{"compound": "bare Cu(100)", "system": "ordered monolayer of the thiol C12H23F3S (R-SH → RS* + ½ H2, R = 12,12,12-trifluorododecyl), 4.51 molecules per nm², 2 per cell", "method": "rev-vdW-DF2", "remark": "without the metal adatoms that real thiolates bind", "number of gauche bonds in the tails [per cell]": 0, "mean number of bonds to the surface [per molecule]": 3, "mean bond length from the molecule's S to the surface's Cu [Å]": 2.31}